Calculated properties

Task: estimate the HSE06 result for a Mg dopant on a Zr site in baddeleyite (ZrO$_{2}$) (charge -1, spin 1/2, about C1 symmetry, nucleus: Zr with 7 O at 2.03 to 2.25 Å, 2.2 Å from the atom with the most spin) (remark: this charge is never the stable one; the isotropic part is numerically unsure by about 3 MHz; the isotropic part lacks core polarization).
Answer: isotropic ⁹¹Zr hyperfine coupling a 12.0 MHz